{"compound": "ordered NbTe1.5Se1.5", "space_group": "Pm, no. 6", "method": "HSE06+D3(BJ)", "remark": "doubtful: it includes the strain energy of another functional's geometry", "mixing energy relative to NbTe3 and NbSe3 in the P21/m structure [meV atom⁻¹]": 16.68}
{"compound": "NbTe2Se", "space_group": "Pm, no. 6", "method": "rev-vdW-DF2", "remark": "doubtful: the cell and its end members may not have kept one structure", "mixing energy relative to NbTe3 and NbSe3 in the P21/m structure [meV atom⁻¹]": 19.42}